DFT results

When bis(ethylcyclopentadienyl)ruthenium adsorbed on a full inhibitor layer of benzotriazole (bound by benzotriazole + OH* → C6H4N3* + H2O; 2.1 per nm²), less one molecule per cell, on a-SiO<sub>2</sub> with a surface OH coverage of 4.1 per nm² (1.45 nm² surface unit cell, gas-phase pressure of 10 Pa) is calculated with transition-state theory on r²SCAN+rVV10 (remark: not checked against measurements; a better pose may have been missed; one patch of a glass that a learned potential made; the reference layer relaxed to a lower form; the slab has a lower form; with estimated vibrations), the lg θ<sub>eq</sub> for molecular adsorption at 250 °C, with no reactions considered is -6.7.